EAM (force field) predicts that the Co6Cu(11-20) surface (space group R-3m, rhombohedral) (4.9 Å thick layer) has a surface formation energy of 2.19 J/m^2.